First-principles data

## Al$_{2}$Ni [P$\bar{3}$m1, No. 164]
EAM (force field) results
remark: doubtful: it relaxed to a cell whose proportions differ from the given one's by over 8%
lowest optical phonon at the zone centre (negative if imaginary): 109.7 cm⁻¹

## Cr2O3 [R-3c], +1% biaxial strain in the (11-20) plane
GGA-PBEsol results
strain normal to the (11-20) plane: -1.061 %